Calculated properties

| Crystal | Space group | Theory | Heat of formation [eV per atom] |
|---|---|---|---|
| VPt5Ge | P4/mmm, no. 123 | r²SCAN | -0.52 |
| Mg2Al5 | C2/c, no. 15 | r²SCAN | 0.05 |
| AuPS2 | Cm, no. 8 | r2SCAN+rVV10 | -0.15 |
| LaRhPb | P-62m | r²SCAN | -0.77 |